{"formula": "bare α-Al2O3(0001)", "case": "ordered monolayer of the thiol C18H38S (R-SH → RS* + H*, R = octadecyl, H* on a surface anion), 3.41 molecules per nm², 2 per cell", "xc": "r2SCAN+rVV10 on rev-vdW-DF2 geometries", "remark": "this kind of calculation missed its lab check; such changes were mostly too negative", "change in work function on coating (the step in the vacuum level, with no band bending) [eV]": 1.11}
{"formula": "Ir(111), with a quarter layer of O in fcc hollows (2×2)", "case": "surface O atom (bonded to Ir, and to Nb of the adsorbate; 0.9 Å above the adsorbate-free surface's top heavy atom) beside reacted NbCl5 (split into Cl4Nb (on Ir and O) and Cl (on Ir)), coverage 0.98 per nm²", "xc": "r2SCAN on r2SCAN+rVV10 geometries", "remark": "other products may be lower", "Bader charge of O (ground state) [e]": -0.87, "Bader charge of O (with the core hole, counting its charge) [e]": -0.62}
{"formula": "diniobium nitride (Nb2N)", "sg": "P-31m", "case": "hafnium diffusion via vacancies, on the Nb sublattice, in a pair with one Nb vacancy", "xc": "PBEsol on r2SCAN geometries", "remark": "not checked against measurements; activation energies built on it missed their lab check", "migration barrier (within the (001) plane) [eV]": 3.20, "upper bound on the migration barrier (in all three dimensions) [eV]": 3.74, "top of the highest hop in which the guest moves (above the lowest guest-vacancy pair) [eV]": 3.00}
{"formula": "cubic Sc2O3", "sg": "Ia-3", "case": "F on O's site next to a vacancy of O, charge -3, atom: Sc with 4 O at 2.06 to 2.19 Å and 1 F at 2.53 Å, 2.0 Å from the defect", "xc": "PBEsol ΔSCF on r2SCAN geometries", "remark": "such values missed their lab check, which had only other elements; less sure, as charge may have moved towards the hole", "core-level Sc 2p binding-energy shift (relative to the same site in the perfect crystal) [eV]": -2.87, "core-level Sc 2p binding-energy shift (relative to the mean over Sc's sites in the perfect crystal) [eV]": -2.90}